Calculated properties

Formula & System & Functional & Remark & Result \\
\hline
α-cristobalite SiO2(101) with 4.9 single silanols per nm² & reaction O-SiMe3* + Hf(NEtMe)4 → O-Hf(NEtMe)3* + SiMe3(NEtMe) (inhibitor's displacement; following O-H* + SiMe3(NMe2) → O-SiMe3* + HNMe2; the grafted Si is bonded to one O of the surface), 1.63 nm² cell & rev-vdW-DF2//r2SCAN+rVV10 & not checked against measurements; includes a rearrangement after desorption; other bonds change too & energy needed to release the adsorbed product into the gas phase -1.06 eV \\
otherwise clean Ge(001)-2×1 & reaction GeH2* → Ge* + H2(g) (elimination from an adsorbed fragment; the group's H leaves with one of its own H atoms) bridging neighbouring atoms of two dimers in one row (Ge and Ge), 2.56 nm² cell & HSE06-D3(BJ)//r2SCAN+rVV10 & not checked against measurements; includes a rearrangement after desorption; other bonds change too; the surface rearranged as it relaxed & energy needed to release the adsorbed product into the gas phase -0.61 eV \\
Ru(0001) with 1.0×10¹⁴ cm⁻² F adsorbed on the terrace & etch step *RuF3 + *F → RuF4(g) (the Ru is an adatom, and takes F from the terrace), 1.01 nm² supercell & r2SCAN+rVV10 & not checked against measurements; a structure isn't fully relaxed; the open-shell product is less sure & energy of the desorbed gaseous product relative to its adsorbed state 4.05 eV; desorption energy of the gaseous product from its lowest adsorbed form found 4.17 eV \\
β-phase Si3N4(0001) with surface group densities of 6.0 nm⁻² (NH2) and 6.0 nm⁻² (NH) & reaction N-H* + Ti(NMe2)4 → N-Ti(NMe2)3* + HNMe2 (first ligand exchange), 1.50 nm² supercell & ωB97M-V//r2SCAN+rVV10 & not checked against measurements; includes a rearrangement after desorption & energy needed to release the adsorbed product into the gas phase -0.22 eV \\
Mo(110) with 3.6×10¹⁴ cm⁻² F adsorbed on the terrace & etch step *MoF4 + *F → MoF5(g) (the Mo is an adatom, and takes F from the terrace), 1.12 nm² supercell & rev-vdW-DF2//r2SCAN+rVV10 & not checked against measurements; the open-shell product is less sure & energy of the desorbed gaseous product relative to its adsorbed state 4.18 eV \\
otherwise H-covered Si(001)-(2×1) with SB steps (nonrebonded) & reaction Si2H5* + H* → SiH2* + SiH4(g) (elimination from an adsorbed fragment; the group's SiH3 leaves with the other site's H) at two neighbouring atoms of a step's edge (Si-Si2H5 and Si-H), 4.73 nm² supercell & RPBE//r2SCAN+rVV10 & not checked against measurements; includes a rearrangement after desorption & energy needed to release the adsorbed product into the gas phase -1.61 eV \\
Si0.5Ge0.5(100)-(2×1), with one H on each dimer atom & etch step (*Si)2GeF2 + HF(g) + H2O(g) → (*Si)GeF3 + *SiH + H2O(g) (HF breaking the Ge-Si back bond, with H2O as the proton's relay; once the site has reacted with 1 HF), site with one Ge atom initially bonded to two F (1.74, 1.76 Å) and two Si (2.39, 2.39 Å), 1.22 nm² surface cell & ωB97M-V//r2SCAN+rVV10 & not checked against measurements; a better way to the gas may need less; one random arrangement of the alloy & energy of the desorbed gaseous product relative to its adsorbed state 0.42 eV \\
clean amorphous HfO2 surface & etch step *OH + *OH → *O + H2O(g) (H2O forming from OH and a neighbouring OH; once the site has reacted with 2 HBr), 1.19 nm² supercell & rev-vdW-DF2//r2SCAN+rVV10 & not checked against measurements; one patch of a glass that a learned potential made & energy of the desorbed gaseous product relative to its adsorbed state 1.09 eV \\
AlN(0001), with NH2 on three in four of the top Al atoms and NH3 on the rest & etch step *Al + *NH2 + HI(g) → *Al-I + NH3(g) (HI turning NH2 into NH3), 1.00 nm² cell & r2SCAN+rVV10 & not checked against measurements; a better way to the gas may need less; other bonds change too; the polar slab has an unscreened field & energy required to desorb the volatile reaction product 1.95 eV \\